Calculated properties

compound	symmetry	system	functional	remark	result
hafnium nickel stannide half-Heusler	-	point defect In$_{Sn}$	HSE06	-	(0/-1) thermodynamic transition level above the valence band edge 0.03 eV; (0/-1) thermodynamic transition level below the conduction band edge 0.43 eV
4H-carborundum	-	S$_{C}$–Si$_{C}$ pair	HSE06	-	(+2/+1) thermodynamic transition level above the valence band edge 2.60 eV; (+2/+1) thermodynamic transition level below the conduction band edge 0.54 eV; (+1/0) thermodynamic transition level above the valence band edge 2.76 eV; (+1/0) thermodynamic transition level below the conduction band edge 0.38 eV
GaAlN2	P3m1	N on Ga's site	HSE06	-	(+2/+1) thermodynamic transition level above the valence band edge 0.84 eV; (+2/+1) thermodynamic transition level below the conduction band edge 3.37 eV; (+1/0) thermodynamic transition level above the valence band edge 1.99 eV; (+1/0) thermodynamic transition level below the conduction band edge 2.22 eV
AgMgGaSe$_3$	Cm, No. 8	point defect Al$_{Mg}$	HSE06	-	(+1/0) thermodynamic transition level above the valence band edge 1.27 eV; (+1/0) thermodynamic transition level below the conduction band edge 0.03 eV
SrZrO3	Pnma	Zr on Sr's site	r2SCAN with HSE06 band edges	further charges may be stable	(+2/+1) thermodynamic transition level above the valence band edge 4.74 eV; (+2/+1) thermodynamic transition level below the conduction band edge 0.57 eV
anti-CdCl2-type Cs2O	R-3m	Cl on O's site	r2SCAN+rVV10 with HSE06 band edges	-	(+1/0) thermodynamic transition level above the valence band edge 2.21 eV; (+1/0) thermodynamic transition level below the conduction band edge 0.05 eV
NaCuZrS$_3$	Cmcm, No. 63	point defect Cu$_{Zr}$	DD-RSH-CAM	-	(-2/-3) thermodynamic transition level above the valence band edge 1.68 eV; (-2/-3) thermodynamic transition level below the conduction band edge 0.06 eV
GaAl2P3	Cc	Si on Al's site, site 4a at 0.5 0.08 0.5	DD-RSH-CAM	-	(+1/0) thermodynamic transition level above the valence band edge 2.39 eV; (+1/0) thermodynamic transition level below the conduction band edge 0.05 eV
CdGa$_4$P$_4$S	R3m, No. 160	point defect Si$_{Ga}$, Wyckoff position 3a (0, 0, 0.4)	DD-RSH-CAM	-	(+1/0) thermodynamic transition level above the valence band edge 2.48 eV; (+1/0) thermodynamic transition level below the conduction band edge 0.02 eV
HgCdO2	C2/m	Dy on Hg's site	HSE06	The perfect crystal gains by a distortion that a defect or a carrier set off in the larger supercell, so it is probably unstable at 0 K, and these numbers are for the undistorted form; 4f levels left out	(+1/0) thermodynamic transition level above the valence band edge 1.91 eV; (+1/0) thermodynamic transition level below the conduction band edge 0.07 eV
Mg$_2$Cd$_2$Te$_3$Se	C2, No. 5	point defect V$_{Cd}$	HSE06	further charges may be stable	(+2/0) thermodynamic transition level above the valence band edge 0.57 eV; (+2/0) thermodynamic transition level below the conduction band edge 1.75 eV; (0/-1) thermodynamic transition level above the valence band edge 0.95 eV; (0/-1) thermodynamic transition level below the conduction band edge 1.38 eV; (-1/-2) thermodynamic transition level above the valence band edge 0.97 eV; (-1/-2) thermodynamic transition level below the conduction band edge 1.36 eV
Hg$_2$Cd$_3$SeS$_4$	I$\bar{4}$m2, No. 119	point defect V$_{Se}$	DD-RSH-CAM	further charges may be stable	(+2/0) thermodynamic transition level above the valence band edge 1.03 eV; (+2/0) thermodynamic transition level below the conduction band edge 0.33 eV
ZnInGaO$_4$ (IGZO)	R3m, No. 160	point defect N$_{i}$	r2SCAN with HSE06 band edges	further charges may be stable	(+3/+1) thermodynamic transition level above the valence band edge 1.11 eV; (+3/+1) thermodynamic transition level below the conduction band edge 1.90 eV
LaPS$_4$	I4$_1$/acd, No. 142	point defect H$_{i}$	r2SCAN+rVV10 with HSE06 band edges	further charges may be stable	(+1/-1) thermodynamic transition level above the valence band edge 2.40 eV; (+1/-1) thermodynamic transition level below the conduction band edge 1.14 eV
ScAsS$_3$	Pnma, No. 62	point defect V$_{As}$	r2SCAN+rVV10 with HSE06 band edges	-	(+1/-1) thermodynamic transition level above the valence band edge 0.88 eV; (+1/-1) thermodynamic transition level below the conduction band edge 0.71 eV; (-1/-3) thermodynamic transition level above the valence band edge 1.32 eV; (-1/-3) thermodynamic transition level below the conduction band edge 0.27 eV
CuInSiS4	I-4	Al on Si's site	r2SCAN with HSE06 band edges	-	(0/-1) thermodynamic transition level above the valence band edge 0.85 eV; (0/-1) thermodynamic transition level below the conduction band edge 1.87 eV